formula  case  functional  remark  result
rutile-type TiO2 with 1 Ge substituted for Ti per 8 formula units  (110) layer biaxially strained by +2%, C2/m space group  r2SCAN+rVV10  not checked against measurements; for one orientation of the dopants  O contribution to the valence band maximum 0.99; Ti weight at the conduction band minimum (CBM) 0.88; O weight at the conduction band minimum (CBM) 0.07; Ge weight at the conduction band minimum (CBM) 0.05
perovskite KNbO3  (001) film at -2% biaxial strain, space group P4mm  r2SCAN+rVV10  not checked against measurements  O contribution to the valence band maximum 1; Nb weight at the conduction band minimum (CBM) 0.95
rocksalt SrO/BaO (001) superlattice  2/2 cation-plane stacking, zero stress, P4/nmm symmetry  r2SCAN+rVV10  not checked against measurements  O contribution to the valence band maximum 0.85; Ba contribution to the valence band maximum 0.14; Ba weight at the conduction band minimum (CBM) 0.66; Sr weight at the conduction band minimum (CBM) 0.31
anatase TiO2:Be,Sb (1 Be and 2 Sb at Ti sites, 8-formula-unit cell)  most stable configuration found, fully relaxed cell, P1 symmetry  r2SCAN+rVV10  not checked against measurements  O contribution to the valence band maximum 0.95; Ti weight at the conduction band minimum (CBM) 0.98
anatase TiO2 with 2 N for O and 1 O vacancy in 16 formula units  lowest arrangement found, stress-free, space group Pm  r2SCAN+rVV10  not checked against measurements  O contribution to the valence band maximum 0.51; N contribution to the valence band maximum 0.38; Ti contribution to the valence band maximum 0.11; Ti weight at the conduction band minimum (CBM) 0.97
rutile TiO2 with 1 Hf for Ti in 8 formula units  stress-free, space group C2/m  r2SCAN+rVV10  not checked against measurements  O contribution to the valence band maximum 0.98; Ti weight at the conduction band minimum (CBM) 0.95
NdScO3 perovskite  orthorhombic Pnma, zero stress  r2SCAN+rVV10  not checked against measurements; 4f levels left out  O contribution to the valence band maximum 0.96; Sc weight at the conduction band minimum (CBM) 0.78; Nd weight at the conduction band minimum (CBM) 0.12; O weight at the conduction band minimum (CBM) 0.10
Sr3Hf2O7 in the Ruddlesden-Popper structure  (001) layer biaxially strained by -2%, C2/c space group  r2SCAN+rVV10  not checked against measurements  O contribution to the valence band maximum 0.93; Hf contribution to the valence band maximum 0.05; Hf weight at the conduction band minimum (CBM) 0.67; Sr weight at the conduction band minimum (CBM) 0.26; O weight at the conduction band minimum (CBM) 0.08
rutile TiO2 with 1 Al for Ti and 1 interstitial H in 8 formula units  lowest arrangement found, (110) film at -2% biaxial strain, space group P1  r2SCAN+rVV10  not checked against measurements  O contribution to the valence band maximum 0.96; Ti weight at the conduction band minimum (CBM) 0.92; O weight at the conduction band minimum (CBM) 0.08
SrTiO3 in the perovskite structure with 1 Mg and 2 La substituting for Ti and Sr, respectively, per 4 f.u.  most stable configuration found, fully relaxed cell, P1 symmetry  r2SCAN+rVV10  not checked against measurements  O contribution to the valence band maximum 0.95; Ti weight at the conduction band minimum (CBM) 0.93; O weight at the conduction band minimum (CBM) 0.05
TiO2 (structure type: anatase)  film orientation: (100), biaxial strain: -1%, space group: Imma, No. 74  r2SCAN+rVV10  not checked against measurements  O contribution to the valence band maximum 0.97; Ti weight at the conduction band minimum (CBM) 0.98
CaTiO3 in the perovskite structure with 1 Y and 1 F substituting for Ti and O, respectively, per 8 f.u.  most stable configuration found, fully relaxed cell, P1 symmetry  r2SCAN+rVV10  not checked against measurements  O contribution to the valence band maximum 0.90; Y contribution to the valence band maximum 0.05; Ti weight at the conduction band minimum (CBM) 0.92; O weight at the conduction band minimum (CBM) 0.05
perovskite CaTiO3 with 1 Si for Ti in 8 formula units  stress-free, space group P-1  r2SCAN+rVV10  not checked against measurements  O contribution to the valence band maximum 0.95; Ti weight at the conduction band minimum (CBM) 0.94; O weight at the conduction band minimum (CBM) 0.05
anatase polymorph of TiO2 with 2 O-site vacancies and substitution of 4 Ti by Al per 12 formula units  stress-free P1 structure, one SQS configuration  r2SCAN+rVV10  not checked against measurements  O contribution to the valence band maximum 0.94; Ti contribution to the valence band maximum 0.06; Ti weight at the conduction band minimum (CBM) 0.91; O weight at the conduction band minimum (CBM) 0.09
8-formula-unit SrTiO3 perovskite supercell with 7 Hf substituted for Ti  space group P-1, single quasi-random configuration, relaxed stress-free cell  r2SCAN+rVV10  not checked against measurements  O contribution to the valence band maximum 0.95; Ti weight at the conduction band minimum (CBM) 0.72; Hf weight at the conduction band minimum (CBM) 0.17; O weight at the conduction band minimum (CBM) 0.08
TiO2:Mg (rutile, 1 Mg_Ti + 1 V_O in 8 f.u.)  coherent epitaxial (110) film on SnO2, most stable of the arrangements tested, P1 structure  r2SCAN+rVV10  not checked against measurements; for one orientation of the dopants  O contribution to the valence band maximum 0.97; Ti weight at the conduction band minimum (CBM) 0.95; O weight at the conduction band minimum (CBM) 0.05
anatase polymorph of TiO2 doped substitutionally with 1 N (for O) and interstitially with 1 H per 8 formula units  lowest in energy of the arrangements tried, relaxed to σij = 0, Cm space group  r2SCAN+rVV10  not checked against measurements  O contribution to the valence band maximum 0.47; N contribution to the valence band maximum 0.40; Ti contribution to the valence band maximum 0.12; Ti weight at the conduction band minimum (CBM) 0.97
periodically repeated stack of (100)-oriented TiO2 and HfO2 layers on a common anatase lattice  1/1 cation-plane stacking, zero stress, P21/m symmetry  r2SCAN+rVV10  not checked against measurements  O contribution to the valence band maximum 0.96; Ti weight at the conduction band minimum (CBM) 0.92; O weight at the conduction band minimum (CBM) 0.08
TiO2:Al (rutile, 2 Al_Ti + 1 V_O in 16 f.u.)  most stable candidate in the search, -1% biaxially strained (101) layer with P1 symmetry  r2SCAN+rVV10  not checked against measurements; the rutile cell can't hold a distortion that may lower it; for one orientation of the dopants  O contribution to the valence band maximum 0.98; Ti weight at the conduction band minimum (CBM) 0.95; O weight at the conduction band minimum (CBM) 0.05
TiO2:La (rutile, 2 La_Ti + 1 V_O in 8 f.u.)  most stable candidate in the search, 0% biaxially strained (001) layer with P1 symmetry  r2SCAN+rVV10  not checked against measurements; the rutile cell is partly reconstructed  O contribution to the valence band maximum 0.96; Ti weight at the conduction band minimum (CBM) 0.89; O weight at the conduction band minimum (CBM) 0.10
perovskite SrTiO3 with 1 Bi for Sr and 1 Na for Sr in 4 formula units  lowest arrangement found, stress-free, space group Pm  r2SCAN+rVV10  not checked against measurements  O contribution to the valence band maximum 0.95; Ti weight at the conduction band minimum (CBM) 0.95
rutile-type TiO2 with 2 Zr substituted for Ti per 8 formula units  stress-free P1 structure, one SQS configuration  r2SCAN+rVV10  not checked against measurements  O contribution to the valence band maximum 0.98; Ti weight at the conduction band minimum (CBM) 0.91; O weight at the conduction band minimum (CBM) 0.06
perovskite DyAlO3  stress-free, space group Pnma  r2SCAN+rVV10  not checked against measurements; 4f levels left out  O contribution to the valence band maximum 0.90; Dy contribution to the valence band maximum 0.09; Dy weight at the conduction band minimum (CBM) 0.83; O weight at the conduction band minimum (CBM) 0.17
anatase polymorph of TiO2 doped substitutionally with 2 Sc (for Ti) and interstitially with 2 H per 8 formula units  lowest in energy of the arrangements tried, relaxed to σij = 0, P-1 space group  r2SCAN+rVV10  not checked against measurements  O contribution to the valence band maximum 0.97; Ti weight at the conduction band minimum (CBM) 0.97